Calculated properties

Task: estimate the rev-vdW-DF2 result for Al/Ir-terminated IrAl(110) with adsorbed Al(CH2CHCH2)(C2H5)2.
Answer: shortest Al-Ir distance (adsorbate Al, surface Ir) 2.53 Å, d_min(Al_ads-Al_surf) 2.62 Å, shortest C-Ir distance (adsorbate C, surface Ir) 2.20 Å, shortest C-Al distance (adsorbate C, surface Al) 2.46 Å, max. Al-C bond length (adsorbate) 2.40 Å and longest C-C bond length in the adsorbate 1.54 Å